With HISS, we obtain for CoNi3Cu2Sn2 (space group Fmmm) (at 3 GPa) a density of states within about 0.2 eV of the Fermi level of 0.212 states/eV per atom.